Simulation summary

MACE-MPA-0 (machine-learned potential) predicts that ZrCuAl [P63/mmc] (remark: without LO-TO splitting) has a highest optical phonon frequency at Γ of 310 cm-1.

SevenNet-0 (machine-learned potential) predicts that ordered Ti₀.₅Hf₀.₅O₂ [I4₁/a, No. 88] (on the lattice of TiGeO4) (remark: without LO-TO splitting) has a highest optical phonon frequency at Γ of 798 cm-1.